Formula; Space group; System; Method; Mean U by linear response in r2SCAN [eV]; Mean V to the ligands by linear response in r2SCAN [eV]
sulvanite Cu3VS4; P-43m; element: V; r2SCAN+U+V; 5.51; 0.27